DFT results

formula & case & functional & remark & core-level Zn 2p3/2 binding energy (from the vacuum level of the adsorbate-free surface, calibrated to one measured line) [eV] \\
\hline
pristine (10$\bar{1}$0)-oriented slab of wurtzite-phase ZnO & surface Zn atom (bonded to 3 O, and to F of the adsorbate; level with the adsorbate-free surface's top heavy atom; Zn-O 1.93 to 2.08 Å, Zn-adsorbate F 1.94 Å) beside reacted HF (split into F (on Zn) and H (on O)), coverage 0.75 per nm² & HSE06 ΔSCF on r2SCAN+rVV10 geometries & its lab check passed, but had no case like this; its calibration, in a metal, may not carry over; other products may be lower & 1027.01 \\